Simulation summary

r²SCAN predicts that interstitial chlorine diffusion in cubic yttrium oxide (space group #206) (path: the lowest for long-range travel, charge -1) (remark: not checked against measurements) has a barrier height for migration of 1.91 eV. PBEsol on r²SCAN geometries gives vacancy-assisted copper migration in orthorhombic nickel monosilicide (NiSi) (space group #62) (on Si's site, paired with a vacancy of Si, axes b < a < c) (remark: not checked against measurements; activation energies built on it missed their lab check) a migration energy along [010] of 1.17 eV, an upper limit on the migration energy for diffusion in all three dimensions of 1.62 eV and a highest saddle-point energy for solute jumps, relative to the most stable solute–vacancy pair of 0.62 eV. r²SCAN predicts that diffusion of the interstitial O along the Σ5 (310)[001] symmetric tilt grain boundary in L12 Al3Sc (remark: not checked against measurements) has a migration energy along [001] of 0.67 eV, a migration energy along [1$\bar{3}$0] of 1.20 eV, an excess migration barrier over bulk for the easiest direction of 0.08 eV and a migration barrier in the easiest direction minus the bulk's, plus the segregation energy of -0.86 eV. GGA-PBEsol gives interstitial hydrogen diffusion in ruthenium (Ru) (path: the lowest for long-range travel along one line) a barrier height for migration of 0.60 eV. r²SCAN predicts that Al self-interstitial diffusion along a grain boundary in CsCl-type NiAl (Σ3 symmetric tilt, plane (111), axis [1$\bar{1}$0]) (remark: not checked against measurements; the defect's lowest form includes an antisite, and might come apart) has a migration energy along [1$\bar{1}$0] of 1.48 eV, a migration energy along [11$\bar{2}$] of 1.48 eV, an excess migration barrier over bulk for the easiest direction of 1.11 eV and a migration barrier in the easiest direction minus the bulk's, plus the segregation energy of -3.11 eV. GGA-PBEsol gives interstitial Al in Al3Hf (space group I4/mmm) (D022 structure) (remark: the same calculation in r2SCAN missed its lab check on diffusion in compounds) a basal-plane migration energy of 1.12 eV, a sum of defect formation energy and basal-plane migration barrier, stoichiometric crystal at 300 °C of 2.19 eV, a migration barrier along c of 1.40 eV and a c-axis diffusion activation energy Q, E$_f$ + E$_m$, stoichiometric composition at 300 °C of 2.46 eV. PBEsol on r²SCAN geometries predicts that Cu migration by the vacancy mechanism in MoC (space group P-6m2) (on C's site, paired with a vacancy of C) (remark: not checked against measurements; activation energies built on it missed their lab check) has an activation energy for migration within the (001) plane of 1.84 eV, an upper limit on the migration energy for diffusion in all three dimensions of 4.67 eV and a highest saddle-point energy for solute jumps, relative to the most stable solute–vacancy pair of 0.62 eV. RPBE predicts that diffusion of the Co vacancy along the Σ3 (112)[1-10] symmetric tilt grain boundary in fluorite CoSi2 (remark: not checked against measurements) has a migration energy along [1$\bar{1}$0] of 1.45 eV, a migration energy along [11$\bar{1}$] of 3.20 eV, an excess migration barrier over bulk for the easiest direction of -0.87 eV and a migration barrier in the easiest direction minus the bulk's, plus the segregation energy of -1.58 eV. HSE06 predicts that diffusion of the interstitial H along the Σ13 (510)[001] symmetric tilt grain boundary in diamond-cubic Si (charge -1) (remark: not checked against measurements; no finite-size charge correction) has a migration energy along [001] of 0.68 eV, a migration energy along [1$\bar{5}$0] of 0.68 eV and an excess migration barrier over bulk for the easiest direction of 0.22 eV. PBEsol on r²SCAN geometries predicts that Ni migration by the vacancy mechanism in WC (space group P-6m2) (on C's site, paired with a vacancy of C) (remark: not checked against measurements; activation energies built on it missed their lab check) has an activation energy for migration within the (001) plane of 2.31 eV, an upper limit on the migration energy for diffusion in all three dimensions of 4.73 eV and a highest saddle-point energy for solute jumps, relative to the most stable solute–vacancy pair of 0.10 eV. GGA-PBEsol predicts that Si on Ta's site paired with one Ta vacancy in TaSi2 (space group P6222) (remark: the same calculation in r2SCAN missed its lab check on diffusion in compounds; a lower path may exist) has a basal-plane migration energy of 4.98 eV, a sum of defect formation energy and basal-plane migration barrier, stoichiometric crystal at 300 °C of 9.97 eV, a migration energy in the basal plane, referenced to the lowest-energy metastable state on the migration path of 4.74 eV, a migration barrier along c of 4.59 eV and a c-axis diffusion activation energy Q, E$_f$ + E$_m$, stoichiometric composition at 300 °C of 9.59 eV. HSE06 on r²SCAN geometries gives interstitial silicon diffusion in orthorhombic molybdenum mononitride (MoN) (space group #62) (axes b < c < a) (remark: not checked against measurements; the perfect host can distort, which makes this less sure; a hybrid on so coarse a k-mesh is unreliable in a metal) a migration energy along [010] of 1.83 eV. optB86b-vdW on r²SCAN geometries gives Cu migration by the vacancy mechanism in TaC (space group Fm-3m) (on Ta's site, paired with a vacancy of Ta) (remark: not checked against measurements; activation energies built on it missed their lab check) a migration barrier in all three dimensions of 4.14 eV and a highest saddle-point energy for solute jumps, relative to the most stable solute–vacancy pair of 0.26 eV. RPBE on r²SCAN geometries predicts that interstitial copper diffusion in hexagonal Ti$_2$AlN (space group #194) (remark: not checked against measurements) has an activation energy for migration within the (001) plane of 0.54 eV, an upper limit on the migration energy for diffusion in all three dimensions of 5.99 eV and a highest saddle-point energy along the Cu diffusion path relative to bulk Cu of 1.72 eV. GGA-PBEsol gives the point defect Si$_{\mathrm{i}}$ in orthorhombic hafnium monosilicide (HfSi) (space group #62) (remark: the same calculation in r2SCAN missed its lab check on diffusion in compounds) a migration energy along a of 1.09 eV, an E$_a$ for diffusion ∥ a, including the formation energy, stoichiometric material at 300 °C of 5.62 eV, an activation energy for migration along [010] of 1.70 eV, a b-axis diffusion activation energy, E$_f$ + E$_m$, stoichiometric crystal at 300 °C of 6.24 eV, a migration barrier along c of 1.70 eV and a c-axis diffusion activation energy Q, E$_f$ + E$_m$, stoichiometric composition at 300 °C of 6.24 eV. GGA-PBEsol predicts that the Al vacancy on Al-terminated D023 Al3Zr(001) (ideal cut, lowest-energy termination) (remark: the same calculation in r2SCAN missed its lab check on pure metals' adatoms; this ideal face wouldn't be stable in equilibrium) has a barrier height for migration of 0.41 eV and an activation energy for diffusion (formation + migration), stoichiometric crystal at 300 °C of 0.85 eV. r²SCAN predicts that Zr on Si's site paired with one Si vacancy in ZrSi2 (space group Cmcm) (remark: this method missed its lab check on diffusion in compounds; a lower path may exist) has a migration energy along a of 2.25 eV, an E$_a$ for diffusion ∥ a, including the formation energy, stoichiometric material at 300 °C of 6.64 eV, an activation energy for migration along [010] of 2.51 eV and a b-axis diffusion activation energy, E$_f$ + E$_m$, stoichiometric crystal at 300 °C of 6.90 eV. GGA-PBEsol predicts that the aluminum monovacancy on the mixed aluminum–ruthenium termination of CsCl-type RuAl(211) (ideal cut) (remark: the same calculation in r2SCAN missed its lab check on pure metals' adatoms; its lowest form is Ru vacancy plus Ru on Al's site; this ideal face wouldn't be stable in equilibrium; uses lower magnetic states in which it wasn't relaxed) has a migration energy along [01$\bar{1}$] of 2.72 eV, an effective diffusion barrier along [01$\bar{1}$], formation energy plus migration barrier, stoichiometric crystal at 300 °C of 2.88 eV and a migration barrier along [01$\bar{1}$] relative to the lowest metastable state on the path of 1.46 eV. r²SCAN gives interstitial tantalum diffusion in cubic zirconium nitride (ZrN) (space group #225) (remark: not checked against measurements) a migration barrier in all three dimensions of 1.28 eV and a highest saddle-point energy along the Ta diffusion path relative to bulk Ta of 12.02 eV. RPBE gives interstitial nitrogen diffusion in rhodium (Rh) (path: the lowest for long-range travel) a barrier height for migration of 1.15 eV. RPBE predicts that the Al vacancy in the terminating Al layer of P6/mmm Zr$_4$Al$_3$(0001) (ideal cut, lowest-energy termination) (remark: the same calculation in r2SCAN missed its lab check on pure metals' adatoms) has a barrier height for migration of 1.04 eV and an activation energy for diffusion (formation + migration), stoichiometric crystal at 300 °C of 2.17 eV. RPBE gives the Ni adatom on Si-terminated fluorite NiSi2(111) (ideal cut, lowest-energy termination) (remark: the same calculation in r2SCAN missed its lab check on pure metals' adatoms; a lower path may exist; this ideal face wouldn't be stable in equilibrium) a barrier height for migration of 1.33 eV. r²SCAN gives the Si vacancy on Pd/Si-terminated Fe2P-type Pd2Si(11-21) (top atoms shifted to the lowest form found in the cut's own cell) (remark: this method missed its lab check on pure metals' adatoms; may depend on the cell's size; may not be converged with the cell's size; the crystal distorts easily, so it may depend on the cell) a migration energy barrier transverse to [11$\bar{2}$] of 1.87 eV and a ΔE$_f$ + ΔE$_m$ for diffusive transport perpendicular to [11$\bar{2}$], stoichiometric crystal at 300 °C of 2.75 eV. GGA-PBEsol predicts that diffusion of the Mo self-interstitial in bulk C11b MoSi2 (remark: not checked against measurements) has a migration energy (E$_m$) of 1.23 eV.